Simulation summary

AsBe2Br (No. 122) | r2SCAN+rVV10 | rigidity modulus: 32 GPa | Young's modulus of elasticity: 80 GPa
LaO3Y (No. 148), (02-21) surface plane | r2SCAN meta-GGA | surface formation energy: 0.8 J/m^2
ordered HfTa0.5Nb0.5C2 (No. 74) | r2SCAN meta-GGA | V/N: 12 Å^3/atom
Al2Ni8Si (No. 139) | r2SCAN meta-GGA | rigidity modulus: 82 GPa | Young's modulus of elasticity: 216 GPa
K2NiF4-type Ca2O4Si (No. 139) | DD-r2SCANH | DD-r2SCANH minimum direct gap minus fundamental gap: 0.83 eV
Sr3Zn2Sc2As2O5 (I4/mmm) | HSE06 hybrid DFT | calculated Eg: 1.5 eV
NaLiTe (Pnma) | HSE06 hybrid DFT | calculated Eg: 3.2 eV
BiLaO4 (No. 15), element: O | r2SCAN meta-GGA | E_f(V_O) at the surface: 0.15 eV
C16Cl6KS2Sc8Zr12 (No. 12), (001) surface plane, slab: large | RPBE | RPBE adsorption energy of H: -0.09 eV
LaPrHo2Sb2Se2 (I4/mmm) | r2SCAN, for its lowest face | E_surf: 0.52 J/m^2 | work function: 2.98 eV
Ba5OZn3 (No. 129), (001) surface plane | r2SCAN meta-GGA (remark: on the BaO side of (001), N next to Ba, H to O) | NH3 dissociated-state energy with the fragments next to each other (r2SCAN meta-GGA): -0.50 eV
BSe (No. 160) | r2SCAN+D4 | net magnetic moment μ: 0.0 μB/atom
BaLaN4Ti2 (No. 99) | r2SCAN meta-GGA | rigidity modulus: 35 GPa | Young's modulus of elasticity: 97 GPa
C2GdKO6 (No. 148) | r2SCAN meta-GGA (remark: the magnetic order is undecided) | net magnetic moment μ: 0.7 μB/atom
O21Rb2Si10 (No. 2) | r2SCAN+rVV10 | net magnetic moment μ: 0.0 μB/atom
MgTiPd2 (Fm-3m) | r2SCAN meta-GGA | rigidity modulus: 43 GPa | Young's modulus of elasticity: 116 GPa
O6PSbSr2 (No. 4) | r2SCAN meta-GGA | crystal density: 4.38 g/cm^3 | cohesive energy of the solid: 5.37 eV atom⁻¹
BiCs3Se4 (No. 19) | r2SCAN+rVV10 | calculated direct band gap: 1.64 eV
Hg4Ti6Ta4O25 (C2) | r2SCAN+U (remark: the crystal is unstable) | energy required to liberate one O2 molecule: 1.43 eV per molecule
Ac5RuS4 (No. 12) | r2SCAN meta-GGA | rigidity modulus: 33 GPa | Young's modulus of elasticity: 84 GPa
O4SSr (No. 88), (114) surface plane | r2SCAN meta-GGA | surface formation energy: 0.6 J/m^2
NiSbSi4TeZr2 (No. 129) | r2SCAN meta-GGA | crystal density: 5.93 g/cm^3 | cohesive energy of the solid: 5.03 eV atom⁻¹ | DOS(EF): 0.194 per eV per atom
BCPSi (No. 156), (01-11) surface plane | r2SCAN+rVV10 (remark: may be polar) | surface formation energy: 2.6 J/m^2
Nb3C2O2 (R-3m) | r2SCAN meta-GGA | crystal density: 6.78 g/cm^3 | decomposition energy (negative if stable): 116 meV per atom | cohesive energy of the solid: 7.19 eV atom⁻¹ | DOS(EF): 0.47 per eV per atom
MoSbSnV5W16 (No. 107) | r2SCAN meta-GGA | calculated Eg: 0.0 eV
Be2GaGe2N5 (No. 36) | r2SCAN meta-GGA | V/N: 10 Å^3/atom
La2RuSn2Zr3 (No. 123) | r2SCAN meta-GGA | net magnetic moment μ: 0.0 μB/atom
Be15PtSe16 (C2/m) | r2SCANh | crystal density: 3.95 g/cm^3 | decomposition energy (negative if stable): 492 meV per atom
BrI4KSn2 (No. 14) | r2SCAN meta-GGA | net magnetic moment μ: 0.0 μB/atom
Al3Ni (No. 63) | r2SCAN meta-GGA | bulk modulus: 120 GPa
As3CaNa2Ta (No. 62) | r2SCAN meta-GGA | V/N: 25 Å^3/atom
ordered Cd0.5Zn0.5Te0.5Se0.5 (No. 160), H interstitial defect | the study of a defect (r2SCAN, against HSE06's band edges) | mid-gap defect formation energy in the most favourable chemical-potential limit: 1.78 eV